Computed values

Crystal, Symmetry, System, Theory, Remark, Surface energy per unit area [J m-2]
CuPt3 (10-10), #166, 6.3 Å thick, N12, doubtful: it includes the strain energy of another functional's geometry, 1.96